First-principles data

r2SCAN meta-GGA gives orthorhombic Hf2IrPt (Cmcm) a PDOS(E_F) of hafnium 5d orbitals per eV per atom of Hf of 0.53, a PDOS(E_F) of iridium 5d orbitals per eV per atom of Ir of 0.22 and a PDOS(E_F) of platinum 5d orbitals per eV per atom of Pt of 0.20.
r2SCAN meta-GGA predicts that orthorhombic La6In5Al (Immm) has a PDOS(E_F) of lanthanum 5d orbitals per eV per atom of La of 0.50, a PDOS(E_F) of lanthanum 4f orbitals per eV per atom of La of 0.052, a PDOS(E_F) of indium 5s orbitals per eV per atom of In of 0.034, a PDOS(E_F) of indium 5p orbitals per eV per atom of In of 0.17 and a PDOS(E_F) of aluminum 3p orbitals per eV per atom of Al of 0.20.
r2SCAN meta-GGA predicts that orthorhombic Hf2ZrIrAu2Al3 (Amm2) has a PDOS(E_F) of hafnium 5d orbitals per eV per atom of Hf of 0.71, a PDOS(E_F) of zirconium 4d orbitals per eV per atom of Zr of 0.74, a PDOS(E_F) of iridium 5d orbitals per eV per atom of Ir of 0.28, a PDOS(E_F) of gold 5d orbitals per eV per atom of Au of 0.11 and a PDOS(E_F) of aluminum 3p orbitals per eV per atom of Al of 0.25.
r2SCAN meta-GGA gives cubic HfTiNi4 (F-43m) a PDOS(E_F) of hafnium 5d orbitals per eV per atom of Hf of 0.63, a PDOS(E_F) of titanium 3d orbitals per eV per atom of Ti of 1.39 and a PDOS(E_F) of nickel 3d orbitals per eV per atom of Ni of 0.57.
r2SCAN meta-GGA gives orthorhombic HfGaAl (Imma) a PDOS(E_F) of hafnium 5d orbitals per eV per atom of Hf of 0.51, a PDOS(E_F) of gallium 4s orbitals per eV per atom of Ga of 0.013, a PDOS(E_F) of gallium 4p orbitals per eV per atom of Ga of 0.036 and a PDOS(E_F) of aluminum 3p orbitals per eV per atom of Al of 0.024.
r2SCAN meta-GGA gives Sr2PtAgAl4 (Amm2) a PDOS(E_F) of strontium 4d orbitals per eV per atom of Sr of 0.51, a PDOS(E_F) of platinum 5d orbitals per eV per atom of Pt of 0.18, a PDOS(E_F) of silver 4d orbitals per eV per atom of Ag of 0.052 and a PDOS(E_F) of aluminum 3p orbitals per eV per atom of Al of 0.41.
r2SCAN meta-GGA gives Sr3In3Ga2 (Cmcm) a PDOS(E_F) of strontium 4d orbitals per eV per atom of Sr of 0.24, a PDOS(E_F) of indium 5s orbitals per eV per atom of In of 0.028, a PDOS(E_F) of indium 5p orbitals per eV per atom of In of 0.25, a PDOS(E_F) of gallium 4s orbitals per eV per atom of Ga of 0.019 and a PDOS(E_F) of gallium 4p orbitals per eV per atom of Ga of 0.18.
r2SCAN meta-GGA gives trigonal PdRhIrO6 (P-31c) a PDOS(E_F) of palladium 4d orbitals per eV per atom of Pd of 0.34, a PDOS(E_F) of rhodium 4d orbitals per eV per atom of Rh of 0.42, a PDOS(E_F) of iridium 5d orbitals per eV per atom of Ir of 0.35 and a PDOS(E_F) of oxygen 2p orbitals per eV per atom of O of 0.15.
r2SCAN meta-GGA gives orthorhombic La4PtSn8 (Pmm2) a PDOS(E_F) of lanthanum 5d orbitals per eV per atom of La of 0.42, a PDOS(E_F) of lanthanum 4f orbitals per eV per atom of La of 0.064, a PDOS(E_F) of platinum 5d orbitals per eV per atom of Pt of 0.18, a PDOS(E_F) of tin 5s orbitals per eV per atom of Sn of 0.024 and a PDOS(E_F) of tin 5p orbitals per eV per atom of Sn of 0.28.
r2SCAN+rVV10 gives V3WTe7Se (R3m) a PDOS(E_F) of vanadium 3d orbitals per eV per atom of V of 0.24, a PDOS(E_F) of tungsten 5d orbitals per eV per atom of W of 0.19, a PDOS(E_F) of tellurium 5s orbitals per eV per atom of Te of 0.002, a PDOS(E_F) of tellurium 5p orbitals per eV per atom of Te of 0.033 and a PDOS(E_F) of selenium 4p orbitals per eV per atom of Se of 0.095.
r2SCAN meta-GGA gives monoclinic La2Ni3Zn2 (C2/m) a PDOS(E_F) of lanthanum 5d orbitals per eV per atom of La of 0.67, a PDOS(E_F) of lanthanum 4f orbitals per eV per atom of La of 0.068, a PDOS(E_F) of nickel 3d orbitals per eV per atom of Ni of 0.30 and a PDOS(E_F) of zinc 3d orbitals per eV per atom of Zn of 0.010.
r2SCAN meta-GGA gives Hf3Si2 (P4/mbm) a PDOS(E_F) of hafnium 5d orbitals per eV per atom of Hf of 0.87 and a PDOS(E_F) of silicon 3p orbitals per eV per atom of Si of 0.13.